tetragonal YMn2B2 (I4/mmm), neutral Mn vacancy, 25-atom host supercell / HSE / DOS near E_F (about ±0.4 eV) 0.281 states/eV per atom / spin polarization near the Fermi level 7.76 % / total magnetization of the cell 20.11 μB / highest spin moment of any atom 3.053 μB
V2N (P42/mnm) / GGA-PBEsol / DOS near E_F (about ±0.4 eV) 0.821 states/eV per atom